Calculated properties

Calculations on tetragonal Ge1 Mg1 N2 (I-42d) with r²SCAN with spin–orbit coupling yield a valence spin splitting of 0.00 meV and a conduction spin splitting of 0.00 meV.
With r²SCAN, we obtain for orthorhombic Ba1 Pd1 S3 Y1 (Cmcm) a formation energy of -1.85 eV/atom.